Simulation summary

Formula & Space group & System & Theory & Remark & Result \\
\hline
Be$_8$CoIrAl$_2$ & P$\bar{4}$m2 & 1 + 1 superlattice & GGA-PBEsol & doubtful & average high-frequency dielectric constant 22.20; orientationally averaged refractive index in the long-wavelength limit 4.712 \\
YCo$_2$Si & Cmcm & - & HSE & - & density of states within about 0.4 eV of the Fermi energy 0.361 states/eV per atom \\
Sr$_2$MnZnO$_2$Se$_2$ & P3m1 & - & PET-OMat-S (machine-learned potential) & - & volume per atom 22.0 A^3/atom \\
BaPbZn$_2$Sb$_2$F$_2$ & P4mm & 1 + 1 superlattice & vdW-DF-C09 & - & ΔE$_f$ -1.43 eV atom⁻¹ \\